Calculations on TiO(SO$_4$)·H$_2$O (P$\bar{1}$) with r2SCAN yield a net moment of 0.00 μB/atom. Calculations on Zn$_{30}$OTe$_{24}$S$_5$ (C2) with HSEsol yield a volume of 25.6 Å³/atom. Calculations on LiLa3CdO6 (R-3c) with r²SCAN0 yield a volume of 13.4 Å³/atom. With the study of adsorption in HSE06+D4 (starting from r²SCAN's structures), we obtain for the LiBiO$_3$ (0001) surface (R$\bar{3}$) (slab: large) an adsorption energy of OH by HSE06+D4 of 2.47 eV. Calculations on Cs2CuAlCl5F (P21/m) with derived from HSE06, and from the study of self-trapping (r²SCAN, with the carrier's self-interaction removed), with any spin-orbit correction yield a computed band gap, with any spin-orbit shift, less the depth of the self-trapped hole's level of 2.25 eV. Calculations on BaMgSb (P4/nmm) with r2SCAN yield a mean energy of a set of vacancies of 0.48 eV. With r²SCAN+rVV10, we obtain for SrSeO$_3$ (Pnma) a bulk modulus of 61 GPa. With r²SCAN+rVV10, we obtain for Tl$_{15}$Sr$_{16}$AuBr$_{32}$Cl$_{16}$ (P2) a bulk modulus of 23 GPa. Calculations on TiMoN$_4$H$_2$ (Pm) with r²SCAN+rVV10 yield an exfoliation energy of 41.2 meV/Å². With PBEsol, we obtain for the Ti$_4$Ta$_5$W$_4$Al$_3$ (1 1 0) surface (Fm$\bar{3}$m) a surface energy of 2.51 J/m2. With r2SCAN, we obtain for the Cs$_4$KTiWO$_3$F$_9$ (1 0 $\bar{1}$) surface (Pm) a surface energy of 0.21 J/m2. With r2SCAN, we obtain for Cu$_{11}$O$_3$ (Cmme) a volume of 12.2 Å³/atom. Calculations on SiAs$_2$Se$_4$ (P4$_2$/m) with r²SCAN+rVV10 yield a volume of 29.1 Å³/atom. With r2SCAN, we obtain for YHfRe$_3$Os (P6$_3$mc) a net moment of 0.00 μB/atom. With r2SCAN, we obtain for the CoNi$_{12}$Ga$_2$Sb (1 1 2) surface (I4/mmm) a surface energy of 2.06 J/m2. Calculations on WCrSn (I4/mmm) with r2SCAN yield a density of 11.28 g/cm³, a cohesive energy of 4.73 eV/atom and a states at Fermi level of 0.085 per eV per atom.